Compound & Symmetry & Theory & Remark & Enthalpy of formation [eV/atom] \\
\hline
PtNiGeSi & Pm & PBE & - & -0.5 \\
CrNbSe4 & Cmmm & MACE-MPA-0 (machine-learned potential) & - & -0.5 \\
tetragonal double perovskite Sr2CdWO6 & I4/m & r²SCAN+D3(BJ)-ATM & doubtful: it includes the strain energy of another functional's geometry & -2.7 \\
rhombohedral SrPbF$_4$ & No. 166 & PW91 & - & -3.2 \\
TlCu3HfSe4 & P-43m & PBEsol & - & -0.4 \\
LaZrNO2 & Pmma & PBEsol & - & -2.8 \\
Ba2AlTaO6 & P4/mmm & LDA & - & -3.3 \\
trigonal HfTaSi & No. 153 & PBE & - & -0.3 \\
monoclinic ZrHf$_5$CN$_5$ & No. 8 & PET-OMat-S (machine-learned potential) & - & -1.7 \\
tetragonal GaAgSr$_2$O$_4$ & No. 123 & PBEsol & doubtful: it includes the strain energy of another functional's geometry & -2.1 \\
tetragonal Sn$_4$CdS$_2$Te$_3$ & No. 107 & PBEsol & - & -0.3 \\
rhombohedral Sn$_2$CdCaLi$_4$ & No. 166 & vdW-DF-cx & - & -0.4 \\